DFT results

We ran HISS on a C_Al center in corundum (Al2O3) (net spin moment: 1 μB for charge +2, 0 μB for charge +1) (remark: this method missed its lab check) and found that its (+2/+1) double donor level above the valence band is 1.14 eV and its (+2/+1) double donor level below the conduction band is 8.31 eV.
We ran HSE on Si on Hf's site next to Si on Hf's site in HfSiO4 [I41/amd] (charge +3, spin 3/2, about C1 symmetry) and found that its integrated spin density summed over all Hf sites is -0.03 electrons, its integrated spin density summed over all O sites is 3.05 electrons and its integrated spin density summed over all Si sites is -0.03 electrons.
We ran RPBE on Ge segregant at the Ta-terminated Cu(111)/WC-type TaN(0001) coincidence interface (area per solute 0.66 nm², supercell with 4:3 surface cells, rotation angle 30°, in-plane strains in TaN of -0.6% and -0.6%) (remark: the same calculation in r2SCAN missed its lab check; an idealized interface, with no sites tried inside the TaN; the conductor would break within itself first) and found that its free-surface minus interface segregation energy per solute atom (Rice-Wang, negative = embrittling), with the solute on the TaN fracture surface is -0.81 eV.
We ran HSE on an Er_Ga center in Ga7AlAs8 [No. 216] (ordered-alloy host, defect on the 24g position with 4 As neighbours (mean distance 2.46 Å), pure elements as chemical-potential references, Δμ = 0) (remark: the guest's 4f shell is frozen; not checked against measurements) and found that its defect formation energy E^f for a mid-gap Fermi level is -0.29 eV, its equilibrium charge state for a mid-gap Fermi level is 0.00 e and its formation energy (charge 0, Fermi level at VBM) is -0.29 eV.
We ran rev-vdW-DF2//r²SCAN+rVV10 on the reaction As2(g) → As2* (adsorption of a growth species) on pristine (110) facet of GaP (A_cell = 1.25 nm²) (remark: not checked against measurements) and found that its ΔE_ads, negative for binding is -1.25 eV.
We ran HSE06 at r²SCAN's lattice on the (Sc_Mg–B_Mg) defect complex in MgO (charge 0, C1 symmetry, local vibrational mode: the highest of 2) (remark: its lab check passed, but had no case like this) and found that its ν_harm is 924 1/cm.
We ran RPBE//rev-vdW-DF2 on the surface step Ir(CH2CHCH2)3* + O* → Ir(CH2CHCH2)2(CH2CCH2)* + OH* on an Ir(211) slab carrying 7.7 preadsorbed O atoms per nm² (slab cell with a surface area of 1.82 nm²) (remark: the surface itself rearranges; the layer rearranges into a higher form than its reference, and a lower one may exist) and found that its activation barrier with respect to the separately adsorbed reactants is 2.92 eV.
We ran B3LYP-D4/C-PCM on the aqueous cleavage of the Si-H bond of Si(CH3)3-H (a cluster model of hydrogen-rich SiC or SiCO) by HF (microsolvated by 3 additional H2O, c(etchant) = 1 mol/L, direct path without an adduct) (remark: this method missed its lab check) and found that its free energy rise between the two structures that determine the ωB97M-V barrier (25 °C) is 145.8 kJ/mol.